At the PBEsol level, Ca2Au2PSb (space group P3m1) (at 1 GPa) shows an average DOS within approximately ±0.2 eV of the Fermi level of 0.099 states/eV per atom.

According to PBEsol, AgCuSSiTe3Zn (space group P1) has a G_VRH of 22.07 GPa, a Young's modulus (Voigt–Reuss–Hill average) of 58.87 GPa, a highest Γ-point phonon frequency of the simulation cell of 418.9 cm-1, an enthalpy of mixing ΔH_mix from the Cm end members Cu2ZnSiSTe3 and Ag2ZnSiSTe3 of 3.488 meV/atom, a Poisson's ratio νH in the Hill approximation of 0.334 and a longitudinal sound velocity vl (polycrystalline) of 3.959 km/s.

At the PBEsol level, MgHgSeTe (space group Cm) shows a B0 of 42 GPa.

According to r2SCAN, As2Cr3O2Sr2 (space group I-4m2) ((001) plane strained biaxially by -2%) has an out-of-plane strain normal to (001) of 2.575 %.

At the PET-OMat-S (machine-learned potential) level, AsCa2Mn2P3Rh2 (space group C2) shows a heat of formation of -0.84 eV atom⁻¹.

At the HSE06 level, AlGa2In3Sb6 (space group P31m) shows a mh* (harmonic average over directions) of 0.089 m_e.

At the r2SCAN level, CdI4Ta (space group C2/m) (remark: doubtful: it includes the strain energy of another functional's geometry) shows a heat of formation of -0.45 eV atom⁻¹.

Experimentally, unstrained TlBiS2 (R-3m) has a band gap of 0.4 eV. At the evGW0@r²SCAN level, TlBiS2 (space group R3m) (on the lattice of TlBiSe2) shows a theoretical direct band gap of 1.711 eV.

According to SCAN, AgAl2GaZn (space group I4mm) (remark: doubtful: it includes the strain energy of another functional's geometry) has a heat of formation of 0.10 eV atom⁻¹.

According to WC, BInN4Sc2 (space group Pm) has an average volume per atom of 12.3 Å^3/atom.

According to SCAN, LiCd2InS4 (space group I-42m) has a theoretical direct band gap of 2.062 eV.

At the r2SCAN level, Mg3Se4Zn (space group R-3m) (at p = 7.5 GPa) shows an a-axis lattice constant of 3.728 angstrom, a c of 36.51 angstrom, a density of 5.149 g/cm³, an average distance from each atom to its closest neighbor of 2.628 angstrom, a min. Se–1NN distance of 2.604 angstrom and a longest Se–X distance (X = first-shell neighbor) of 2.654 angstrom.

According to r²SCAN+D3(BJ), Br5H2Sc (space group P1) has a lowest q = 0 optical phonon frequency ν_opt (minus sign if imaginary) of 49.54 cm-1.

At the r2SCAN level, PdSbAs (space group Pmn21) shows an average DOS within approximately ±0.2 eV of the Fermi level of 0.380 states/eV per atom.

At the PET-MAD-S 1.6 (machine-learned potential) level, Ca4Ga2Ir3RuSi2 (space group Fmm2) shows an isotropic aggregate VS of 2.472 km/s and an elastic Debye temperature θD of 295.1 K.

According to PBEsol, CNTaV (space group P-6m2) has an average DOS within approximately ±0.2 eV of the Fermi level of 0.521 states/eV per atom, an average vF of 4.606 10⁵ m/s, a G_VRH of 104.4 GPa, a Young's modulus (Voigt–Reuss–Hill average) of 278.0 GPa, a second-order elastic constant C11 of 395.8 GPa and a second-order elastic constant C12 of 294.1 GPa.

According to rev-vdW-DF2, FeCu5Pt2 (space group I4/mmm) (remark: not the ground state) has an average DOS within approximately ±0.4 eV of the Fermi level of 0.581 states/eV per atom, a spin polarization near EF of -47.98 % and a largest local magnetic moment (spin contribution) of 2.929 μB.

At the r2SCAN level, Mg2In2O5 (space group R3m) (-1.5% uniaxial strain along [0001]) (remark: without LO-TO splitting) shows a highest phonon wavenumber at q = 0 (without LO–TO splitting) of 680 cm-1.

According to HSE06, Cd4S6SeZn3 (space group R3m) (at p = 3 GPa) has an a-axis lattice constant of 3.969 angstrom, a c of 69.25 angstrom, a density of 4.836 g/cm³, an average distance from each atom to its closest neighbor of 2.412 angstrom, a min. Zn–1NN distance of 2.311 angstrom and a longest Zn–X distance (X = first-shell neighbor) of 2.423 angstrom.

According to PBEsol, Al6CuIr2 (space group P-3m1) has an average volume per atom of 16.4 Å^3/atom.

According to r2SCAN, Al2Ga2N3Sb (space group C2) has an average distance from the N site to its 4 nearest neighbors of 2.013 angstrom.

At the HSE06 level, GdTeF (space group P4/nmm) shows an average volume per atom of 21.2 Å^3/atom.

At the PBEsol level, AgBaPdSr (space group Amm2) shows an average DOS within approximately ±0.2 eV of the Fermi level of 0.523 states/eV per atom, an average vF of 4.903 10⁵ m/s, a G_VRH of 16.03 GPa, a Young's modulus (Voigt–Reuss–Hill average) of 41.45 GPa, a Poisson's ratio νH in the Hill approximation of 0.293 and a longitudinal sound velocity vl (polycrystalline) of 2.989 km/s.

At the SOGGA level, ZnCd3SeS2Te (space group Cm) (remark: doubtful: it includes the strain energy of another functional's geometry) shows an enthalpy of mixing ΔH_mix from the Cm end members Zn4SeS2Te and Cd4SeS2Te of 25.37 meV/atom.